CuAl2 in I4/mcm, free-standing 1.13 nm thick (110) film, 11 atomic layers, both faces Al-terminated and cut 0.77 Å above the next Cu layer / PBEsol on rescaled r2SCAN geometries (remark: this method missed its lab check on elements' work functions) / workfunction ϕ: 4.32 eV
methylated amorphous SiO2 (a model of SiOCH), with 2.8 Si-CH3 and 1.4 OH per nm², inhibitor layer of dichlorodimethylsilane (bound by SiMe2Cl2 + H* → SiC2H6Cl* + HCl), 1.45 nm² cell / optB88-vdW//r2SCAN+rVV10 (remark: r2SCAN+rVV10 missed its lab check on layers' densities and losses; another form might fill its gaps; one patch of a glass that a learned potential made; the slab may have a lower form; this layer may not form) / full-layer coverage, until sites run out or further molecules gain over 0.5 eV less than the first: 0.7 molecules per nm²
aluminum (Al) in Fm-3m, defect pair of silicon and off-center fluorine, each replacing one aluminum atom,, 3.34 Å pair in a 108-site cell, parent sites 4.88 Å apart, 2 host atoms common to both first shells, F–Al coordination number 3 / DFT (r2SCAN) / V_rel(pair) − ΣV_rel(isolated defects): 0.2 Å³ / largest displacement among the host lattice atoms: 0.17 Å / Bader charge on Si: -1.65 e / shortest silicon-aluminum distance: 2.74 Å / offset Δr(Si) from the lattice site: 0.10 Å / Bader charge on F: -1.04 e
a-HfO2 slab with 6.7 surface OH per nm², reaction O-H* + butanal → O-(butanal·H)*, 1.19 nm² surface unit cell, gas-phase pressure of 10 Pa / transition-state theory on ωB97M-V//r2SCAN+rVV10 (remark: r2SCAN+rVV10 missed its lab check on sticking probabilities; includes a surface proton's move; one patch of a glass that a learned potential made; other bonds change too; the product can fall back, so it assumes a further step that takes 1 s; with estimated vibrations) / log10 of the net rate per site in s⁻¹ at 150 °C, for this reaction in the absence of competing ones: -8.1 / log10 of the net rate per site in s⁻¹ at 250 °C, for this reaction in the absence of competing ones: -8.6 / log10 of the net rate per site in s⁻¹ at 350 °C, for this reaction in the absence of competing ones: -9.4 / log10 of the net rate per site in s⁻¹ at 450 °C, for this reaction in the absence of competing ones: -10.0